Calculated properties

AgBa2SbO6 (I4/m, No. 87), +2.4% uniaxial strain along [001] / HSE / computed smallest valence-to-conduction band gap at the same k-point: 2.295 eV / elastic strain energy: 2.186 meV per atom / uniaxial stress (tension positive): 1.975 GPa
C20H16Br2 (P-1, No. 2) / DD-r2SCANH / computed band gap: 5.56 eV
cubic perovskite VSrO3, +6.75% shear strain between [110] and [001] / DFT-LDA (remark: doubtful) / elastic strain energy: 19.55 meV per atom / shearing stress: 8.587 GPa
Ba2P2O7 (barium pyrophosphate) (C2/m, No. 12) / HSE / threshold energy for strong absorption (10 per micrometer): 7.838 eV / reflectance R at λ = 589 nm: 5.473 % / real part of the complex refractive index at 589 nm: 1.611 / 589 nm extinction coefficient: 0.000 / real part of the complex refractive index at 193 nm: 1.774 / 193 nm extinction coefficient: 0.000